amorphous Ni50Zr50 with one Ni atom replaced by P (averaged over sites) was studied in PBEsol on r2SCAN geometries (remark: not checked against measurements; a learned potential made the glass; only 2 sites gave a value; sites were chosen for an easy hop of the host's atom), where its impurity–vacancy binding energy with a neighboring V_Ni (positive values mean attraction) equals 0.18 eV and its ΔE‡ for the hop into a neighboring Ni vacancy equals 1.12 eV.
Within PBEsol on r2SCAN geometries, amorphous Ni60Nb40 with one Ni atom replaced by Zn (averaged over sites) (remark: not checked against measurements; a learned potential made the glass; only 2 sites gave a value; sites were chosen for an easy hop of the host's atom) is found to have an impurity–vacancy binding energy with a neighboring V_Ni (positive values mean attraction) of 0.10 eV and a ΔE‡ for the hop into a neighboring Ni vacancy of 0.10 eV.
amorphous Ni50Ta50 with one Ni atom replaced by B (averaged over sites) was studied in r2SCAN meta-GGA (remark: not checked against measurements; a learned potential made the glass; only 2 sites gave a value; sites were chosen for an easy hop of the host's atom), where its impurity–vacancy binding energy with a neighboring V_Ni (positive values mean attraction) equals 0.40 eV and its ΔE‡ for the hop into a neighboring Ni vacancy equals 1.38 eV.
amorphous Ni50Zr50 with one Ni atom replaced by Zn (averaged over sites) was studied in r2SCAN meta-GGA (remark: not checked against measurements; a learned potential made the glass; only 1 site gave a value; sites were chosen for an easy hop of the host's atom), where its impurity–vacancy binding energy with a neighboring V_Ni (positive values mean attraction) equals -0.01 eV and its ΔE‡ for the hop into a neighboring Ni vacancy equals 0.54 eV.
amorphous Ni50Ta50 with one Ni atom replaced by Zr (averaged over sites) was studied in r2SCAN meta-GGA (remark: not checked against measurements; a learned potential made the glass; some hops differ from the host atom's; only 1 site gave a value; sites were chosen for an easy hop of the host's atom), where its impurity–vacancy binding energy with a neighboring V_Ni (positive values mean attraction) equals 0.03 eV.
Pt on Ni's site in amorphous Ni55W45 (mean over sites) was studied in RPBE on r2SCAN geometries (remark: not checked against measurements; a learned potential made the glass; only 1 site gave a value; sites were chosen for an easy hop of the host's atom), where its impurity–vacancy binding energy with a neighboring V_Ni (positive values mean attraction) equals -0.03 eV and its ΔE‡ for the hop into a neighboring Ni vacancy equals 1.90 eV.
Within RPBE on r2SCAN geometries, amorphous Ni60Nb40 with one Ni atom replaced by Au (averaged over sites) (remark: not checked against measurements; a learned potential made the glass; only 2 sites gave a value; sites were chosen for an easy hop of the host's atom) is found to have an impurity–vacancy binding energy with a neighboring V_Ni (positive values mean attraction) of 0.27 eV and a ΔE‡ for the hop into a neighboring Ni vacancy of 0.12 eV.